Computed values

* H2 Rb2 Se1 [C2/c, #15]: HSE06 hybrid DFT computed lowest direct band-gap energy E_dir 4.219 eV
* Ca1 H4 Na1 Rb1 [I4mm, #107]: GW (G0W0 from HSE06) computed lowest direct band-gap energy E_dir 6.082 eV